- zirconium(IV) silicate (100) (I4̄m2, no. 119), 3.7 Å thick layer: PBEsol conduction band minimum below the vacuum level 3.6 eV
- KNaLi₂Te₂ (110) (Pmma, no. 51), 4.6 Å thick layer: PBE+D3(BJ) conduction band minimum below the vacuum level 1.8 eV
- Al₃GaTe₂Se₂, two-dimensional crystal: r2SCAN (remark: doubtful) conduction band minimum below the vacuum level 3.5 eV
- Pb2SSe (P4/nmm), (100) surface, 4.3 Å film: r2SCAN conduction band minimum below the vacuum level 3.1 eV